r²SCAN+rVV10 with HSE06 band edges run on film of Al(110) (Fm-3m) on La2Si2O7(011) (P21/c), lattice match 3 (remark: this method failed a lab check: a barrier's change between two metals on one substrate) finished: E_c − E_F at the interface = 3.24 eV, E_F − E_v at the interface = 3.71 eV
r²SCAN+rVV10 run on TiAl(101) (P4/mmm) on InGaO3(0001) (P63/mmc) (remark: this method failed a lab check: work of separation) finished: interface separation energy = 3.22 J m-2
r²SCAN+rVV10 with HSE06 band edges run on film of FePd(100) (P4/mmm) on CuGaS2(110) (I-42d) (remark: this method failed a lab check: a barrier's change between two metals on one substrate) finished: E_c − E_F at the interface = 1.03 eV, E_F − E_v at the interface = 1.15 eV
r²SCAN+rVV10 run on Ta(110) (Im-3m) on MgWO4(010) (P2/c) (remark: this method failed a lab check: work of separation) finished: interface separation energy = 1.68 J m-2
r²SCAN+rVV10 with HSE06 band edges run on BN/PtTeS vdW heterojunction (remark: this method failed a lab check: barrier for holes) finished: hole barrier from PtTeS into BN = 0.217 eV
r²SCAN+rVV10 run on Au(100) (Fm-3m) on SmSF(001) (P4/nmm) (remark: this method failed a lab check: work of separation) finished: interface separation energy = 0.889 J m-2
r²SCAN+rVV10 run on GaSe monolayer/Td-MoTe2 interface finished: unrelaxed interfacial cleavage energy = 0.229 J m-2, interlayer distance = 3.55 angstrom, contact work function = 4.55 eV, shift of the vacuum level caused by the 2D overlayer = 0.00848 eV
r²SCAN+rVV10 run on I41/amd Sn(101) on P-3m1 ZrTe2(0001) finished: interface separation energy = 0.477 J m-2, minimum distance across the interface d_min = 3.17 angstrom, contact potential = -0.887 eV
r²SCAN+rVV10 with HSE06 band edges run on Mo0.75W0.25Se2/ZrS2 vdW heterojunction (remark: this method failed a lab check: barrier for holes) finished: hole barrier from ZrS2 into Mo0.75W0.25Se2 = -1.40 eV
r²SCAN+rVV10 run on Fm-3m Ag(111) on R-3m KPrO2(10-14) (remark: this method failed a lab check: work of separation) finished: interface separation energy = 0.659 J m-2
r²SCAN+rVV10 run on CaAg(001) (Cmcm) on Ba2ZrO4(001) (I4/mmm) (remark: this method failed a lab check: work of separation) finished: interface separation energy = 0.788 J m-2
r²SCAN+rVV10 with HSE06 band edges run on film of W(111) (Pm-3n) on Fe3Al2Si3(001) (P-1) (remark: this method failed a lab check: a barrier's change between two metals on one substrate) finished: E_c − E_F at the interface = 0.812 eV, E_F − E_v at the interface = 0.193 eV